[HSE06 hybrid DFT] Ga4N3As in Pm, neutral N vacancy (site 4 of 6), 32-atom cell: electronic DOS in a window of about ±0.4 eV centered on the Fermi energy = 0.092 states/eV per atom
[HISS] HfTaSnS6 in P3m1, F substituting for S (site 3 of 6), 1 in 24: electronic DOS in a window of about ±0.4 eV centered on the Fermi energy = 0.257 states/eV per atom
[r2SCAN meta-GGA] Sr2Ca3LaTe6 in C2/m, monoclinic: electronic DOS in a window of about ±0.4 eV centered on the Fermi energy = 0.295 states/eV per atom
[HSE06 hybrid DFT] Ru2CoAl2 (101) surface in I4/mmm, tetragonal, 9.0 Å slab: computed bandgap energy = 0.00 eV
[HSE06 hybrid DFT] β1-Cu3Al in Fm-3m, Bi substituting for Al, 25% Bi (remark: doubtful): electronic DOS in a window of about ±0.4 eV centered on the Fermi energy = 0.259 states/eV per atom
[DFT (PBEsol)] SrVZnF6 (11-20) surface in P312, trigonal, 5.4 Å slab: surface energy γ = 0.54 J/m^2
[PET-MAD-S 1.6 (machine-learned potential)] PdGaF6 in P-1: formation energy from the elements = -2.11 eV atom⁻¹
[HSE06 hybrid DFT] Ti3Mo2 (0001) surface in R-3m, rhombohedral, 9.1 Å slab: work function Φ = 3.62 eV